First-principles data

Within DFT-r2SCAN, wurtzite GaN with silicon substituted on 18.8% of cation sites and a compensating cation-vacancy concentration of 6.25% of cation sites (zero stress, one Ga₃₆Si₉N₄₈ special quasirandom structure (SQS), single-domain) (remark: not checked against measurements) is found to have a piezoelectric constant e33 of 0.76 C/m², a piezoelectric constant e31 of -0.40 C/m², a piezoelectric constant e15 of -0.27 C/m² and a piezoelectric constant e31,f of a clamped film of -0.58 C/m². A Zn atom (bonded to 4 O at 1.91 to 2.14 Å) in amorphous In-Ga-Zn oxide (In:Ga:Zn = 1:3:2) (defect-free, quenched sample 5) was studied in HSE06 on r2SCAN geometries (remark: such values missed their lab check; a learned potential made the glass), where its quadrupole coupling C_Q of ⁶⁷Zn equals 30.6 MHz. Within PBEsol at r2SCAN's lattice, a substitutional Ge dopant paired with F at an interstitial site in Si (silicon) (charge +1, C1 but nearly Cs symmetry, local vibrational mode: the only one, an asymmetric Si-F-Si stretch) is found to have a harmonic wavenumber (64-site cell, one k-point) of 560 cm-1. interstitial H in amorphous Ga-Zn-O with an Ga/Zn atomic ratio of 5/1 (174-atom supercell, sample 4, EF at the CBM, referenced to ½H₂) was studied in DD-PBE0 (remark: a learned potential made the glass; not checked against measurements; includes a lasting rearrangement of the glass), where its formation energy at the most stable site (charge -1, as a hydroxyl beside two trapped electrons) equals -0.24 eV. Within r2SCAN-D4//ωB97X-D3(BJ), the gas-phase DEA channel BCl₃(py) + e⁻ → BCl₃⁻ + py (py: pyridine) (remark: not checked against measurements) is found to have a thermochemical threshold energy at 0 K of 0.45 eV. Within RPBE, a cluster of 2 Ti atoms on Ru(0001) precovered with 0.25 ML of O at hcp sites in a (2×2) pattern (putative ground state, reactive adsorption included) (remark: the same calculation in r2SCAN+rVV10 missed its lab check; it reacts with the surface, and a lower structure may well be missing) is found to have a binding energy per atom against isolated adatoms (positive if bound) of 0.89 eV, an energy per atom relative to the bulk metal of -2.41 eV and a binding energy per atom against free atoms (positive if bound) of 7.22 eV. Within DFT-HSE06, In on Hf's site near the interface of amorphous HfO2 on amorphous InGaZn4O7 (1.1 Å into the amorphous HfO2 from interface 1, at a site bonded to 7 O) (remark: one site in one model; the glass itself may hold the carrier; this method missed its lab check) is found to have a transition level above valence band of amorphous InGaZn4O7 (0/-1) of 0.52 eV, a transition level below conduction band of amorphous InGaZn4O7 (0/-1) of 1.96 eV, a transition level above valence band of amorphous HfO2 (0/-1) of 0.25 eV and a transition level below conduction band of amorphous HfO2 (0/-1) of 5.30 eV. The reaction HF(g) → F(surface) + 1/2 H2(g) on clean NiAl(110) surface after uptake of 8.7 F atoms/nm² (cell area 0.92 nm²) was studied in r2SCAN+rVV10 (remark: this method missed its lab check; a rebuilt layer, which a real surface needn't reach), where its mean reaction energy (from zero up to this coverage) equals -1.55 eV. Within RPBE on r2SCAN geometries, the I1-type BSF on (0001) in Y (yttrium) in P6₃/mmc (remark: not checked against measurements) is found to have a fault energy of 45.5 mJ/m². A Ga atom (neighbours O at 1.86, 1.92, 1.94, 1.98 and 2.04 Å; nearest metal In at 3.07 Å; 2.44 Å from the defect) at interstitial H (charge +1; as a hydroxyl; nearest metals Ga at 2.4 Å, In at 2.5 Å, Ga at 2.5 Å, In at 2.5 Å and In at 2.6 Å) in amorphous oxide of In and Ga in the atomic ratio 3:1 was studied in HSE06 on r2SCAN geometries (remark: such values missed their lab check; a learned potential made the glass; the structure isn't a minimum in HSE06), where its quadrupole coupling C_Q of ⁷¹Ga equals 20.7 MHz and its field-gradient asymmetry η equals 0.84. Within transition-state theory on rev-vdW-DF2//r2SCAN+rVV10, the reaction C4H11O2Si* + H* → C4H10 + H2O2Si* at a full inhibitor layer of butyltrihydroxysilane (bound by Si(nBu)(OH)3 + H* → SiC4H11O2* + H2O; 2.8 per nm²) on a-SiO₂ (4.1 OH/nm²) (supercell area of 1.45 nm²) (remark: r2SCAN+rVV10 missed its lab check on layers' densities and losses; a higher saddle may lie on the way; one patch of a glass that a learned potential made; the slab has a lower form; with estimated vibrations) is found to have a log10 of the net rate per site in s⁻¹, ignoring competing reactions (150 °C) of -16.4, a log10 of the net rate per site in s⁻¹, ignoring competing reactions (250 °C) of -10.8, a log10 of the net rate per site in s⁻¹, ignoring competing reactions (350 °C) of -7.0 and a log10 of the net rate per site in s⁻¹, ignoring competing reactions (450 °C) of -4.3. Within r2SCAN on r2SCAN+rVV10 geometries, an N atom (bonded to 3 H, and to Ti of the surface) of intact adsorbed NH3 on clean TiN(100) surface (adsorbed at an areal density of 0.86/nm²) is found to have a Bader charge of N (ground state) of -1.26 e, a Bader charge of N (with the core hole, counting its charge) of -1.51 e and an adsorbate's gain of Bader electrons with the core hole (which overstates the charge transfer) of 0.88. Within r2SCAN with semicore states, an O atom (bonded to 3 In and 1 Zn at 1.99 to 2.27 Å) in amorphous multicomponent oxide with In, Ga and Zn cations in a mole ratio of 3:1:1 (pristine structure from quench run 4) (remark: such values missed their lab check; a learned potential made the glass) is found to have a quadrupole coupling C_Q of ¹⁷O of -3.17 MHz. An O atom (in CO; bonded to C, and to 2 W of the surface) of the adsorbed product of the step Mo(CO)6 → Mo(CO)5* + CO* on pristine tungsten (110) substrate (adsorbed at an areal density of 0.88/nm²) was studied in PBEsol ΔSCF on r2SCAN+rVV10 geometries (remark: its lab check passed, but had no case like this; the product may have lower forms), where its core-level O 1s binding energy (from the Fermi level, calibrated to one measured line) equals 532.00 eV. Within r2SCAN+rVV10, substitutional point defect Cr_B in an unsupported h-BN monolayer (remark: depends on the cell's size; not checked against measurements) is found to have a formation energy when neutral (from bcc Cr and α-B) of 4.63 eV. gaseous BMe2(SiCl3) (name: dimethyl(trichlorosilyl)borane) was studied in binary-encounter-Bethe (BEB) theory on Hartree-Fock orbitals with an ωB97M-V threshold (remark: not checked against measurements), where its total electron-impact ionization cross section at 12 eV equals 0.290 Å², its total electron-impact ionization cross section at 15 eV equals 1.78 Å², its total electron-impact ionization cross section at 20 eV equals 6.36 Å², its total electron-impact ionization cross section at 30 eV equals 12.8 Å², its total electron-impact ionization cross section at 50 eV equals 18.1 Å² and its total electron-impact ionization cross section at 70 eV equals 19.1 Å². gaseous Te(CF3)⁺ (triplet, cation of: (trifluoromethyl)tellurium) was studied in ωB97X-D3(BJ), where its Te-C distance equals 2.237 Å. the gas-phase dissociative electron attachment e⁻ + TiF4(SMe2) → TiF3(SMe2)⁻ (as loosely held pieces) + F was studied in r2SCAN-D4//ωB97X-D3(BJ) (remark: not checked against measurements), where its thermochemical threshold energy at 0 K equals 5.42 eV. A Cl atom (bonded to Mo, and to 2 Ru of the surface; one of 2 alike) of intact adsorbed MoOCl4 on clean RuAl(110) surface (adsorbed at an areal density of 1.00/nm²) was studied in r2SCAN+rVV10 (remark: at best metastable, as a reacted form is lower), where its bond length Cl-Mo equals 2.65 Å, its bond length Cl-Ru (to the surface) equals 2.49 Å and its height above the adsorbate-free surface's top heavy atom equals 2.2 Å. Within scalar-relativistic MP2, an isolated pair of neutral Ne and Y atoms (lowest electronic state found, relative to the separate atoms) (remark: not checked against measurements) is found to have an interaction energy (1.5 Å apart) of 9.351 eV, an interaction energy (1.6 Å apart) of 6.216 eV, an interaction energy (1.8 Å apart) of 2.844 eV, an interaction energy (2 Å apart) of 1.453 eV, an interaction energy (2.2 Å apart) of 0.821 eV and an interaction energy (2.4 Å apart) of 0.505 eV. Within RPBE//rev-vdW-DF2, the reaction CpH* → (Cp)* + H* on Al-terminated Al3Ti(110) is found to have an activation barrier from the adsorbed reactant of 0.77 eV and an energy of the transition state relative to the gas-phase reactant of 0.77 eV. Within r2SCAN+rVV10, SiCl₂ over Ir(111) partly covered by a (2×2) O adlayer of one-quarter monolayer in fcc threefold hollows (adsorbed without dissociation, 0.98/nm²) (remark: a bond of the surface opens) is found to have a net Bader charge on the adsorbate of 1.39 e and a work function change on adsorption of 0.12 eV. H loss from adsorbed Mo(NH₂)Cl₅ to give Mo(NH)Cl₅* and H* on β-Mo₂N(001) with Mo/N termination was studied in r2SCAN+rVV10//rev-vdW-DF2 (remark: this method puts whole depositions too far uphill; may include the slab's own magnetism), where its reaction energy (each species adsorbed separately) equals 0.42 eV. gaseous Rh(MeCp)(C2H4)2 was studied in PBE0-D3(BJ), where its dipole moment equals 1.15 D, its HOMO energy equals -5.66 eV, its calculated HOMO-LUMO gap equals 5.29 eV, its zero-point energy equals 580.4 kJ/mol, its standard entropy at 298 K equals 452 J/(mol K) and its harmonic wavenumber of the strongest infrared band equals 3133 cm-1.